First-principles data

LDA predicts that rutile TiO2 with 1 Lu for Ti and 1 interstitial H in 16 formula units (lowest arrangement found, stress-free, space group P1, the ideal rutile cell's axes a ≤ b) (remark: the same calculation in PBEsol on the r2SCAN+rVV10 structure missed its lab check; the rutile cell can't hold a distortion that may lower it) has an electronic dielectric constant along a of 6.93, an electronic dielectric constant ε∞ along b of 7.00 and an optical permittivity ε∞ along c of 8.18.
PBEsol on r2SCAN+rVV10 geometries predicts that (K, Ta) co-doped Ruddlesden-Popper Sr5Ti4O13 (2 K on Sr sites and 2 Ta on Ti sites per 2 formula units) (lowest-energy configuration found, zero stress, SG C2, ideal RP-cell axes a ≤ b) (remark: this method missed its lab check) has an electronic dielectric constant along a of 5.45, an electronic dielectric constant ε∞ along b of 5.45 and an optical permittivity ε∞ along c of 4.99.